r²SCAN+rVV10 gives MgZrO3 (R3c) a DOS effective mass of electrons m_de of 9.60 m₀, a m*_DOS,h of 20.66 m₀, a minimum CB to CB+1 separation ΔE_min around the CBM of 0.00 eV, an effective electron mass m_n* in the direction of lowest mass of 2.03 m₀, a m*_e along the heaviest axis of 2.32 m₀ and an energy of the lowest opposite-spin conduction state above the conduction band minimum of 0.00 eV.
r2SCAN gives Ga2SiSe (I-42d) a DOS effective mass of electrons m_de of 0.66 m₀, a m*_DOS,h of 1.75 m₀, a minimum CB to CB+1 separation ΔE_min around the CBM of 0.00 eV, an effective electron mass m_n* in the direction of lowest mass of 0.22 m₀, a m*_e along the heaviest axis of 0.25 m₀ and an energy of the lowest opposite-spin conduction state above the conduction band minimum of 0.00 eV.